Calculated properties

YCo2Si2 (space group I4/mmm) / PBEsol / compression modulus: 159 GPa
lanthanum monoselenide (space group Fm-3m, cubic), cell parameters taken from LaS / PBE / compression modulus: 112 GPa; vs measured: unstrained LaSe (Fm-3m): bulk modulus = 74 GPa
ordered Cd0.5Hg0.5Te (space group P-4m2, tetragonal) / PET-OMAD-S (machine-learned potential) / compression modulus: 39 GPa
ordered Ta0.25Nb0.75 (space group Fm-3m, cubic) / PBE / compression modulus: 176 GPa
Ga2 N1 P1 (space group P3m1, trigonal) / PBEsol / compression modulus: 111 GPa
AgRu3 (space group I4/mmm) / PBEsol / compression modulus: 274 GPa
ordered Ge0.75Si0.25 (space group P-4m2, tetragonal) / PBEsol / compression modulus: 75 GPa
ordered Ge0.25Si0.75 (space group P-4m2, tetragonal) / PBEsol / compression modulus: 87 GPa